Simulation summary

crystal & space group & functional & remark & energy of mixing ΔE_mix (reference states: AgF and AgCl, both in space group Fm-3m) [meV/atom] \\
\hline
Ag3ClF2 & #139 & DFT (LDA) & doubtful: it includes the strain energy of another functional's geometry & -2.886 \\